First-principles data

At the HSE06 on r2SCAN geometries level, a Ga atom (bonded to 4 O; 3.95 Å from the defect) at an O vacancy (charge 0; the missing O was bonded to 3 In and 1 Zn; nearest metals Zn at 1.6 Å, In at 2.0 Å, In at 2.3 Å, In at 2.5 Å and Zn at 3.0 Å) in InGaZnO4 in the amorphous state (remark: such values missed their lab check; a learned potential made the glass) shows a ⁷¹Ga quadrupole coupling constant (C_Q) of 12.4 MHz.